CoIrAgAl₃ in No. 139 | PET-OMat-S (machine-learned potential) | C44: 65.95 GPa | ν (Hill average): 0.320 | longitudinal acoustic velocity (polycrystalline average): 5.012 km/s | shear sound speed (polycrystalline): 2.578 km/s | Debye temperature from elastic wave velocities: 355.6 K
La₃Mg₄Y in No. 123 | WC | C44: 40.97 GPa | ν (Hill average): 0.258
MnFe₄Pd₂Ni in No. 123 | PET-OMat-S (machine-learned potential) | C44: 112.0 GPa | ν (Hill average): 0.288 | longitudinal acoustic velocity (polycrystalline average): 5.741 km/s | shear sound speed (polycrystalline): 3.133 km/s | Debye temperature from elastic wave velocities: 448.3 K
NiAg₂Cu₄ in No. 160 | PET-OMat-S (machine-learned potential) | C44: 31.68 GPa | ν (Hill average): 0.360 | longitudinal acoustic velocity (polycrystalline average): 4.394 km/s | shear sound speed (polycrystalline): 2.055 km/s | Debye temperature from elastic wave velocities: 289.5 K